Computed values

| Compound | Space group | System | Functional | Remark | Result |
|---|---|---|---|---|---|
| trigonal Mg4SnZnO6 | P-3m1 | - | r²SCAN | - | volume 10.3 A^3/atom |
| MgCd2Se3 | P3m1 | - | revM11 | - | calculated E_g 6.25 eV |
| monoclinic MgAs3P | Pc | - | BEEF-vdW | - | volume 23.3 A^3/atom |
| monoclinic GaAlSSe2 | Cc | - | r²SCAN | without LO-TO splitting | highest-frequency Γ mode without LO–TO splitting 480 cm^-1 |
| orthorhombic TiNiPd2 | F222 | - | r²SCAN | - | volume 13.8 A^3/atom |
| tetragonal MgGa2SiN4 | I-42m | P = 6 GPa | evGW0@r2SCAN | - | calculated E_g 5.06 eV |
| tetragonal Ca3Ir2Au | P4/mmm | - | GGA-PBEsol | - | mass per unit volume 9.708 g/cm^3; average distance from each atom to its closest neighbor 2.927 Å; lattice parameter a 3.278 Å; unit cell dimension c 11.17 Å; mean bond length between the Ir site and its 8 nearest neighbours 2.914 Å |
| orthorhombic AuF2 | Cmce | - | r2SCAN+D3(BJ) | - | lattice parameter a 5.952 Å; b-axis length 5.887 Å; unit cell dimension c 5.207 Å; mass per unit volume 8.554 g/cm^3; average distance from each atom to its closest neighbor 2.087 Å; mean nearest-neighbour (NN) distance of gold for a coordination number of 4 2.087 Å |
| cubic MnPd2Pb | Fm-3m | (001) biaxial strain, ε = +1.2% | GGA-PBEsol | - | total magnetic moment per atom 1.04 μB per atom |
| cubic CdY3N | Pm-3m | - | PET-MAD-S 1.6 (machine-learned potential) | - | frequency of the lowest Γ-point optical mode (negative values denote imaginary frequencies) 111.4 cm^-1 |
| trigonal Be6S5O | P31m | (0001) biaxial strain, ε = +1.6% | r²SCAN | - | perpendicular strain ε_⊥ along the (0001) normal -0.516 % |
| rhombohedral BiSb3 | R-3m | - | SOGGA | - | volume 30.6 A^3/atom |
| rhombohedral Li2TeI6 | R-3 | - | optB88-vdW | - | frequency of the lowest Γ-point optical mode (negative values denote imaginary frequencies) 47.59 cm^-1 |
| MgPt3 | Fmmm | - | r²SCAN | - | lattice parameter a 5.580 Å; b-axis length 5.576 Å; unit cell dimension c 7.903 Å; mass per unit volume 16.47 g/cm^3; average distance from each atom to its closest neighbor 2.788 Å; mean nearest-neighbour (NN) distance of magnesium for a coordination number of 12 2.791 Å |
| hexagonal Nb4B2SnSe | P-6m2 | - | HSE | - | volume 15.6 A^3/atom |
| tetragonal ordered In0.25Ga0.25Al0.5N | P-42m | (001) biaxial strain, ε = +2% | r²SCAN | - | strain energy per atom 6.597 meV per atom; mean biaxial stress (tension positive) 4.515 GPa |
| Ga3Al5As4Sb4 | R3m | - | PET-OMAD-S (machine-learned potential) | - | volume 25.8 A^3/atom |
| rhombohedral NiAlH6 | R-3 | - | LDA | - | density of electronic states g(E) within roughly 0.2 eV on either side of the Fermi level 0.135 states/eV per atom |
| CdHgSeTe | Pm | - | sX-LDA | - | calculated E_g 0.32 eV |
| orthorhombic TiTaW2 | Pmmm | - | GGA-PBEsol | - | VRH Poisson's ratio 0.367; speed of sound (longitudinal, polycrystalline) 4.601 km s⁻¹; transverse acoustic velocity v_T in polycrystalline form 2.112 km s⁻¹; θ_D from elastic constants 280.8 K |
| rhombohedral RuCo3 | R-3m | - | r²SCAN | - | density of electronic states g(E) within roughly 0.2 eV on either side of the Fermi level 0.801 states/eV per atom; average electron speed at the Fermi level 3.989 10⁵ m/s; spin polarization ratio near the Fermi energy -29.63 %; largest atomic spin magnetic moment 2.020 Bohr magnetons |
| orthorhombic SrCa4Bi2O2 | Pmm2 | - | MACE-MPA-0 (machine-learned potential) | - | volume 26.1 A^3/atom |
| cubic WNi3 | Pm-3n | - | LDA | - | heat of formation -0.10 eV atom⁻¹ |
| tetragonal BaIrRhP2 | I-4m2 | - | LDA | - | calculated E_g 0.00 eV |